With DFT (r2SCAN), we obtain for the neutral V(Si) defect (site 2 of 2) in GeSi₃O₈ in #5 (cell size N_atoms = 24) a net spin magnetic moment per cell of 4 μ_B and a maximum site-projected spin moment of 0.763 μ_B.
With revPBE+D3(BJ), we obtain for In substituting for Sn (next to 6 S) in Sn4S7Te in R3m (1 in 8) (remark: doubtful) a net spin magnetic moment per cell of 0.000 μ_B and a maximum site-projected spin moment of 0.000 μ_B.
With DFT (r2SCAN), we obtain for the Ag(Pt) defect (site 1 of 3) in Pt₄Y₃ in #148 (1 of 16 replaced) an energy of substitution of 1.88 eV.
Calculations on BaSrZn2O2S2 in Amm2 with DFT (PBEsol) yield an average distance d_avg from Ba to the 4 nearest atoms of 2.811 Å.
With DFT (PBE), we obtain for chalcopyrite silver indium telluride (110) (thickness t = 4.5 Å) a VBM depth below vacuum of 5.42 eV.
Calculations on gallium arsenide (110) (thickness t = 12.2 Å) with HSE06@PBE yield a calculated energy band gap of 1.46 eV. In experiments on bulk GaAs (sphalerite, F-43m), the band gap is 1.42 eV (298 K).
Calculations on In₂AsSb (100) in #31 (thickness t = 9.1 Å) with PET-OMat-S (machine-learned potential) yield a specific surface energy of 0.38 J/m^2.
Calculations on the S(N) defect in InYN₂ in #166 (1 of 14 replaced) with DFT (PBE) yield a calculated width of the largest electronic gap close to EF of 1.716 eV and a calculated energy of the lowest unoccupied state relative to the highest occupied state of 0.000 eV.
With PET-MAD-S 1.6+D3(BJ) (machine-learned potential), we obtain for an atomically thin sheet of Be₂PI in #160 (thickness 1 layer) an energy of cleavage of 0.31 J/m^2.
Calculations on Cd₂SSe in #166 with DFT (LDA) yield a DOS near EF (about ±0.4 eV) of 0.152 states/eV per atom.
With DFT (r2SCAN), we obtain for CuSr₂O₄ (001) in #139 (thickness t = 18.1 Å) (remark: doubtful: it includes the strain energy of another functional's geometry) a specific surface energy of 0.58 J/m^2.
Calculations on Al substituting for Pt in PtPd2NiSi2 in P-4m2 (1 in 4) with DFT (PBEsol) yield an energy of substitution of 1.45 eV.
With DFT (LDA), we obtain for an atomically thin sheet of yttrium monochloride in #166 (2-layer stack) a DOS near EF (about ±0.2 eV) of 1.565 states/eV per atom.
Calculations on ZnMg₃Se₂S₂ in #65 with DFT (PBEsol) (remark: doubtful) yield a mean electronic dielectric constant ε∞ of 7.107.
Calculations on a neutral Ni vacancy in NiAl2 in I4/mmm (27-atom cell) with DFT (LDA) yield a DOS near EF (about ±0.4 eV) of 0.286 states/eV per atom.
Calculations on the neutral V(Pd) defect (next to 4 S) in PdSeS in #14 (cell size N_atoms = 24) with DFT (PBEsol) yield an average outward breathing displacement of the defect's nearest neighbours of 0.135 Å and a maximum atomic displacement in the host lattice of 0.270 Å.
Calculations on Rb substituting for K in KAu4Sn2 in I4/mcm (1 in 4) with DFT (PBE) (remark: doubtful) yield an energy of substitution of 0.10 eV.
Calculations on CrNaSe₂ in #166 with TPSS yield a maximum site-projected spin moment of 3.047 μ_B. In experiments on it, the ordered moment is 2.3 μB (for Cr, neutron diffraction).
With DFT (PBEsol), we obtain for thallium in #63 a lattice parameter a of 3.472 Å, a lattice constant b of 6.007 Å, a lattice constant c of 5.487 Å, a crystallographic density Dx of 11.86 g/cm^3, an avg. NN distance rNN of 3.396 Å and an average distance d_avg from Tl to the 12 nearest atoms of 3.433 Å. Measurements on Tl (hcp, P63/mmc) find a density of 11.85 g/cm³ (298 K).
With SevenNet-l3i5 (machine-learned potential), we obtain for InGa3N4 in P-43m a transverse elastic wave velocity in the polycrystal of 3.523 km s⁻¹ and a θD^el of 500.9 K.
With RPBE, we obtain for Ta₃Si₃C₅ in #8 a formation energy from the elements of 0.11 eV/atom.
Calculations on Ga₄InAlP₄As₂ in #8 with DFT (PBEsol) yield a V/N of 21.8 Å³ per atom.
With DFT (r2SCAN), we obtain for ZrHf₃N₄ in #12 a calculated energy band gap of 0.00 eV.
With DFT (LDA), we obtain for HfGa in P-6m2 a DOS near EF (about ±0.2 eV) of 1.069 states/eV per atom and an average Fermi velocity of 3.883 10⁵ m/s.